When Ba3Mg3Au6Zn2Cd (C2) is calculated with r2SCAN, the mean Zn–neighbor distance (4 nearest neighbors) is 2.735 Å and the mean Cd–neighbor distance (4 nearest neighbors) is 2.810 Å.
When a substitutional antimony impurity at the niobium site (SbNb) in a sheet of niobium oxide dibromide (on 1 of 8 sublattice sites) is calculated with r2SCAN, the substitution energy is 4.46 eV.
When YMnC2 (P63/mmc) is calculated with r2SCAN, the unit-cell edge length a is 3.485 Å and the c is 9.381 Å.
We ran N12-SX on the (010) facet of Pb4SnS5 (C2/m) (film thickness 8.3 Å) and found that its electron affinity is 2.85 eV.
When the (110) facet of MgHfZrPd (P4mm) (film thickness 6.9 Å) is calculated with rev-vdW-DF2, the work function φ is 3.97 eV.
When a neutral hafnium monovacancy (VHf) in Hf2WTiO8 (C2) (36 atoms per supercell) is calculated with r²SCAN+D3(BJ), the total magnetic moment per cell is 0.019 μB and the maximum atom-resolved spin moment is 0.469 μB.
When a sheet of W2S3Te (C2/m) (1 layer) is calculated with BEEF-vdW (remark: doubtful), the electron affinity is 4.52 eV.
When ZrPt4Hg2Au2 (Imm2) is calculated with r2SCAN, the D_calc is 17.58 g cm⁻³, the average nearest-neighbor distance is 2.799 Å, the unit-cell edge length a is 4.339 Å, the b is 8.527 Å, the c is 8.510 Å and the mean Au–neighbor distance (12 nearest neighbors) is 2.906 Å.
We ran GAM on a neutral palladium monovacancy (VPd) in RuPt4Pd (P4/mmm) (54 atoms per supercell) and found that its DOS within ~0.4 eV of EF is 1.383 states/eV per atom.
When Ru2CoAl3 (I4/mmm) is calculated with PBEsol+SOC, the DOS within ~0.4 eV of EF is 0.716 states/eV per atom.
We ran HISS on the (10-10) facet of Y3MnAl3Ge2 (P-62m) (film thickness 6.0 Å) (remark: not the ground state; doubtful: it includes the strain energy of another functional's geometry) and found that its surface formation energy is 1.29 J/m^2.
We ran PBEsol on the (010) surface of Cs2Cd2SnTe4 (C2/m) (4.6 Å film) and found that its electron affinity is 2.76 eV.